Al3P2As (P3m1) was studied in PET-MAD-S 1.6 (machine-learned potential), where its volume equals 21.3 Å³/atom.

A (100) thin film of RbC2N3 (~9 Å thick, outermost N replaced by As) was studied in PBE0@PBE, where its ionization potential equals 5.47 eV.